Within scalar-relativistic r2SCAN, an isolated pair of neutral Mn and Cs atoms (lowest electronic state found, spin-unrestricted) is found to have a net unpaired electron count at an internuclear distance of 0.7 Å of 0.00, a net unpaired electron count at an internuclear distance of 0.8 Å of 0.00, a net unpaired electron count at an internuclear distance of 0.9 Å of 0.00, a net unpaired electron count at an internuclear distance of 1 Å of 0.00, a net unpaired electron count at an internuclear distance of 1.1 Å of 0.00 and a net unpaired electron count at an internuclear distance of 1.2 Å of 2.